Simulation summary

When the threading edge dislocation (TED) in hexagonal indium nitride (space group P6_3mc) (Burgers vector 1/3⟨11-20⟩, line along [0001], glide plane (1-100), core structure: 5/7 ring, dipole array with cores 19 Å apart) is calculated with r²SCAN (remark: not checked against measurements; the cell has little or no gap, so it may not be converged), the θ_min (dislocation core) is 77 ° and the largest bond angle in the core is 136 °.